Computed values

Formula & Space group & System & Functional & Average volume per atom [Å3/atom] \\
\hline
SnSi4 (tin silicide) & I-4m2, No. 119 & - & r2SCAN & 22.7 \\
EuIO4P2 & P4/mmm, No. 123 & - & HSE06 & 14.6 \\
intermetallic Ba2Pt3 & P-3m1, No. 164 & - & r2SCAN & 34.5 \\
HfNiGa & I4mm & - & r²SCAN+rVV10 & 15.0 \\
Ga5AlN6 (gallium aluminum nitride) & Cmmm, No. 65 & - & HSE06 & 9.1 \\
CeCoSi3 & Fmm2 & - & r2SCAN & 15.9 \\
BiCa2O6Sb & R-3, No. 148 & - & SCAN+rVV10 & 14.0 \\
intermetallic Mg2NiPd & Fm-3m, No. 225 & - & revTPSS & 14.7 \\
HfMoSe2Te2 & P-3m1, No. 164 & - & rVV10 & 25.9 \\
Al2AsIn3Sb4 & R3m, No. 160 & at 0.5 GPa & HSE06 & 31.0 \\
Al6As4GaN3 & R3m, No. 160 & - & r²SCAN+SOC & 17.0 \\
intermetallic Hf2CrIn & P4/mmm, No. 123 & - & rev-vdW-DF2 & 18.8 \\
MoO2Rb2S2 & C2/c, No. 15 & - & r2SCAN & 25.8 \\
MgZnTe2 & P-4m2 & 4 + 4 superlattice & PBEsol & 30.5 \\
KNaZnS2 & C2/c & - & SevenNet-0 (machine-learned potential) & 25.4 \\
Cl4I2K2Te & I4/m, No. 87 & - & r²SCAN-L & 33.8 \\